Calculated properties

bare C54-TiSi2(001), surface Ti atom (bonded to 7 Si, and to O of the adsorbate; 0.1 Å below the adsorbate-free surface's top heavy atom) beside reacted NO (split into N (on Si and Ti) and O (on Si and Ti)), coverage 0.64 per nm²
functional: RPBE ΔSCF on r2SCAN+rVV10 geometries
remark: its lab check passed, but had no case like this; the thin slab distorts; the surface is metastable, as it has a lower form; other products may be lower
Ti 2p3/2 core-level shift with respect to the substrate line: 0.38 eV

clean TiN(100) slab, surface Ti atom (bonded to 5 N, and to O of the adsorbate; 0.3 Å above the adsorbate-free surface's top heavy atom; one of 3 alike) beside the adsorbed product of the step RuO4 → RuO3* + O*, 0.86 nm⁻² coverage
functional: PBEsol ΔSCF on r2SCAN+rVV10 geometries
remark: its lab check passed, but had no case like this; may be in another magnetic state; the product may have lower forms
Ti 2p3/2 core-level shift with respect to the substrate line: 0.43 eV